[r2SCAN with a full core hole] amorphous In-Zn-O with In:Zn = 5:1, O atom (of a hydroxyl; neighbours In at 2.18 Å (which has 6 O), In at 2.19 Å (5 O), In at 2.32 Å (6 O); H at 0.983 Å; 0.98 Å from the defect) at interstitial H (charge +1; as a hydroxyl; nearest metals Zn at 2.3 Å, In at 2.4 Å, In at 2.4 Å, In at 2.6 Å and In at 3.7 Å), 1 eV broadening, energies calibrated against the measured ZnO peak (remark: not checked against measurements; a learned potential made the glass): O K-edge XAS peak cross-section (1st of 2 peaks) = 1.11 Mb, absolute height of the 2nd of 2 peaks in the oxygen K-edge absorption spectrum = 1.04 Mb
[r2SCAN with half a core hole] amorphous In-Ga-O with In:Ga = 1:2, mean spectrum of 8 random O atoms, non-defective cell, melt-quench realization 1, spectrum broadened by 1 eV, photon energies calibrated using the experimental ZnO peak (remark: not checked against measurements; a learned potential made the glass): O K-edge XAS peak cross-section (1st of 2 peaks) = 0.97 Mb, absolute height of the 2nd of 2 peaks in the oxygen K-edge absorption spectrum = 0.90 Mb